DFT results

compound & system & method & A$_{iso}$(¹³C) [MHz] & dipolar ¹³C hyperfine coupling constant T (A∥ = a$_{iso}$ + 2T) [MHz] & net unpaired spin inside the atomic Voronoi polyhedron [electrons] \\
\hline
4H-CSi & titanium–nitrogen defect pair (Ti$_{Si}$–N$_{i}$), 4H polytype, charge 0, spin 1/2, on the quasi-cubic site of Si, about Cs symmetry, nucleus: C with 1 N at 1.34 Å, 2 Si at 1.85 Å and 1 Ti at 2.05 Å, 1.34 Å from the atom with the most spin & DD-PBE0 on HSE06 geometries & -14.3 & 16.1 & 0.146 \\